Computed values

Cu2ZrS3, neutral S vacancy (next to 2 Cu and 2 Zr) in a sheet, 36-atom cell
functional: mTASK
computed largest eigenvalue gap in the neighborhood of the Fermi level: 1.127 eV
computed HOMO-LUMO energy gap ΔE$_{HL}$: 1.127 eV

rhombohedral SnB$_2$TiO$_6$ (R$\bar{3}$, rhombohedral), Zr dopant on a Ti site, sublattice concentration 1/4
functional: DFT-HSE06
remark: doubtful: the cells may differ in a second way, such as a distortion that only some of them made, so their differences needn't come from the stated change
computed largest eigenvalue gap in the neighborhood of the Fermi level: 3.584 eV
computed HOMO-LUMO energy gap ΔE$_{HL}$: 3.584 eV

tetragonal ordered Mg$_{0.5}$Zn$_{0.5}$SnAs$_2$ (I$\bar{4}$, tetragonal), Pb dopant on a Sn site (site 1 of 2), sublattice concentration 1/10
functional: MS2
computed largest eigenvalue gap in the neighborhood of the Fermi level: 0.458 eV
computed HOMO-LUMO energy gap ΔE$_{HL}$: 0.458 eV

chalcopyrite copper aluminium disulphide
functional: DFT-HSE06
computed largest eigenvalue gap in the neighborhood of the Fermi level: 3.146 eV
computed HOMO-LUMO energy gap ΔE$_{HL}$: 3.146 eV
experiment: band gap = 3.49 eV (chalcopyrite, 300 K, direct, electroreflectance)